Computed values

Compound & System & Theory & Remark & O 1s XPS binding energy shift (initial-state approximation) referenced to the mean of all O sites in the defect-free film [eV] & Defect-induced initial-state shift in the O 1s binding energy of the same atom [eV] \\
\hline
a-InGaZnO4 & O atom (bonded to 3 In and 1 Ga; 2.71 Å from the defect) at an O vacancy holding one H (charge -1; as H on metal; the missing O was bonded to 3 In and 1 Ga; nearest metals In at 1.6 Å, In at 1.8 Å, In at 2.2 Å, Zn at 3.5 Å and Ga at 3.6 Å) & r²SCAN & not checked against measurements; a learned potential made the glass; metals trap two of the electrons, and in HSE06 such forms are almost never as stable as charge +1; without the cell's charged background, about 0.2 eV higher per unit of positive charge; with the core hole its sign may differ & -0.34 & 0.22 \\